Simulation summary

monoclinic CoCu4S7Si2 [C2, no. 5] was studied in PBEsol+DMFT (remark: not the ground state), where its largest persistent d-electron local moment in the paramagnet equals 2.802 μ_B and its maximum short-time (τ = 0) d-shell moment equals 2.852 μ_B.
A neutral Zn vacancy in ScCo4Zn [F-43m] (24-atom cell) was studied in PBEsol+DMFT, where its largest persistent d-electron local moment in the paramagnet equals 0.600 μ_B and its maximum short-time (τ = 0) d-shell moment equals 1.522 μ_B.
cubic Ag7Rh [Fm-3m, no. 225] was studied in PBEsol+DMFT, where its largest persistent d-electron local moment in the paramagnet equals 0.152 μ_B and its maximum short-time (τ = 0) d-shell moment equals 1.152 μ_B.
Within PBEsol+DMFT, Z-phase CrNNb is found to have a largest persistent d-electron local moment in the paramagnet of 0.125 μ_B, a maximum short-time (τ = 0) d-shell moment of 1.914 μ_B and a mass enhancement factor of 1.225.
YRh2B2C [Fmmm] was studied in PBEsol+DMFT, where its largest persistent d-electron local moment in the paramagnet equals 0.007 μ_B, its maximum short-time (τ = 0) d-shell moment equals 1.227 μ_B and its mass enhancement factor equals 1.060.
Within PBEsol+DMFT, orthorhombic BaO5RuSr2 [Imm2, no. 44] is found to have a largest persistent d-electron local moment in the paramagnet of 1.207 μ_B, a maximum short-time (τ = 0) d-shell moment of 1.826 μ_B and a mass enhancement factor of 2.844.
Within PBEsol+DMFT, a neutral Sb interstitial in LaNiSb2 [P4/nmm] (32-atom cell) is found to have a largest persistent d-electron local moment in the paramagnet of 0.063 μ_B and a maximum short-time (τ = 0) d-shell moment of 0.953 μ_B.
Within PBEsol+DMFT, a Mn_Nb center in hexagonal C2NbTa [P-6m2, no. 187] (1 in 8) is found to have a largest persistent d-electron local moment in the paramagnet of 3.088 μ_B and a maximum short-time (τ = 0) d-shell moment of 3.362 μ_B.
hexagonal AuCu5Ga6Mn6 [P-62m, no. 189] (middle pair) was studied in PBEsol+DMFT, where its largest persistent d-electron local moment in the paramagnet equals 3.189 μ_B and its maximum short-time (τ = 0) d-shell moment equals 3.412 μ_B.
hexagonal Al5Mo [P6322, no. 182] was studied in PBEsol+DMFT, where its largest persistent d-electron local moment in the paramagnet equals 0.085 μ_B and its maximum short-time (τ = 0) d-shell moment equals 1.728 μ_B.
Within PBEsol+DMFT, trigonal BaF6V2 [P-31m, no. 162] (remark: not the ground state) is found to have a largest persistent d-electron local moment in the paramagnet of 2.972 μ_B and a maximum short-time (τ = 0) d-shell moment of 3.006 μ_B.
Within PBEsol+DMFT, a Ga_Ni center in hexagonal Nb3NiS6 [P6322, no. 182] (1 in 4) is found to have a largest persistent d-electron local moment in the paramagnet of 0.660 μ_B and a maximum short-time (τ = 0) d-shell moment of 1.679 μ_B.
Within PBEsol+DMFT, an Ir_Co center in tetragonal CoMn6Pt [P4/mmm, no. 123] (1 in 4) is found to have a largest persistent d-electron local moment in the paramagnet of 2.026 μ_B and a maximum short-time (τ = 0) d-shell moment of 2.756 μ_B.
tetragonal AlGaNi14 [P4/mmm, no. 123] was studied in PBEsol+DMFT, where its largest persistent d-electron local moment in the paramagnet equals 0.264 μ_B and its maximum short-time (τ = 0) d-shell moment equals 1.033 μ_B.
Heusler AlCo2Nb was studied in PBEsol+DMFT, where its largest persistent d-electron local moment in the paramagnet equals 0.548 μ_B and its maximum short-time (τ = 0) d-shell moment equals 1.708 μ_B.
A Co_Mg center in post-perovskite magnesium metagermanate [Cmcm, no. 63] (1 in 6) was studied in PBEsol+DMFT, where its largest persistent d-electron local moment in the paramagnet equals 2.901 μ_B and its maximum short-time (τ = 0) d-shell moment equals 2.919 μ_B.
Within PBEsol+DMFT, a (001) film of GeMnZr (about 14 Å thick (on the ordered crystal's own axes), with Hf for the outermost Zr) is found to have a largest persistent d-electron local moment in the paramagnet of 0.899 μ_B, a maximum short-time (τ = 0) d-shell moment of 2.116 μ_B and a mass enhancement factor of 1.956.
Within PBEsol+DMFT, a (10-10) slab of hexagonal GaPdSc [P-62m, no. 189] (6.3 Å film) is found to have a largest persistent d-electron local moment in the paramagnet of 0.005 μ_B, a maximum short-time (τ = 0) d-shell moment of 0.774 μ_B and a mass enhancement factor of 1.003.
rhombohedral CCr2N3Ti2 [R-3m, no. 166] was studied in PBEsol+DMFT, where its largest persistent d-electron local moment in the paramagnet equals 1.589 μ_B and its maximum short-time (τ = 0) d-shell moment equals 2.371 μ_B.
Within PBEsol+DMFT, the (001) surface of CrPd5Au6 [Immm] (11.9 Å film) (remark: not the ground state) is found to have a largest persistent d-electron local moment in the paramagnet of 4.459 μ_B and a maximum short-time (τ = 0) d-shell moment of 4.525 μ_B.
A Va_Pd⁰ center (site 3 of 4) in tetragonal Pd9Ta2V [P4/mmm, no. 123] (24-atom cell) was studied in PBEsol+DMFT (remark: not the ground state), where its largest persistent d-electron local moment in the paramagnet equals 3.147 μ_B and its maximum short-time (τ = 0) d-shell moment equals 3.330 μ_B.
A (101) slab of α″-Fe8N (8.3 Å film) was studied in PBEsol+DMFT, where its largest persistent d-electron local moment in the paramagnet equals 2.645 μ_B and its maximum short-time (τ = 0) d-shell moment equals 2.831 μ_B.
rhombohedral Al3NiPt2 [R3m, no. 160] was studied in PBEsol+DMFT, where its largest persistent d-electron local moment in the paramagnet equals 0.144 μ_B and its maximum short-time (τ = 0) d-shell moment equals 1.032 μ_B.
An Ag_Fe center (site 1 of 6) in tetragonal CoFe6Ni3 [P4mm, no. 99] (16.7% Ag) was studied in PBEsol+DMFT, where its largest persistent d-electron local moment in the paramagnet equals 2.443 μ_B and its maximum short-time (τ = 0) d-shell moment equals 2.713 μ_B.
A Cu_Co center in cubic CoF6Hf [Fm-3m, no. 225] (1 in 4) was studied in PBEsol+DMFT, where its largest persistent d-electron local moment in the paramagnet equals 1.926 μ_B and its maximum short-time (τ = 0) d-shell moment equals 1.946 μ_B.
Within PBEsol+DMFT, the (101) surface of FeAu4 [I4/mmm] (8.4 Å film) is found to have a largest persistent d-electron local moment in the paramagnet of 2.835 μ_B and a maximum short-time (τ = 0) d-shell moment of 2.938 μ_B.
cubic Cu2OTi4 [Fd-3m, no. 227] was studied in PBEsol+DMFT, where its largest persistent d-electron local moment in the paramagnet equals 0.429 μ_B and its maximum short-time (τ = 0) d-shell moment equals 1.688 μ_B.
Within PBEsol+DMFT, Co substituting for W (6-fold site) in W2As3 [C2/m] (1 in 12) is found to have a largest persistent d-electron local moment in the paramagnet of 0.149 μ_B and a maximum short-time (τ = 0) d-shell moment of 1.395 μ_B.
Within PBEsol+DMFT, orthorhombic AuGa2Mn [Pmma, no. 51] is found to have a largest persistent d-electron local moment in the paramagnet of 2.397 μ_B and a maximum short-time (τ = 0) d-shell moment of 2.891 μ_B.
tetragonal Fe5NiPdPt3 [P4mm, no. 99] was studied in PBEsol+DMFT, where its largest persistent d-electron local moment in the paramagnet equals 2.622 μ_B and its maximum short-time (τ = 0) d-shell moment equals 2.831 μ_B.
A N_O center (next to 2 Hf and 1 Mn) in monoclinic HfMnO4 [P2/c, no. 13] (1 in 16) was studied in PBEsol+DMFT (remark: not the ground state), where its largest persistent d-electron local moment in the paramagnet equals 2.941 μ_B and its maximum short-time (τ = 0) d-shell moment equals 3.136 μ_B.
monoclinic CFeSc2Zn [C2/m, no. 12] was studied in PBEsol+DMFT, where its largest persistent d-electron local moment in the paramagnet equals 0.210 μ_B, its maximum short-time (τ = 0) d-shell moment equals 1.776 μ_B and its mass enhancement factor equals 1.260.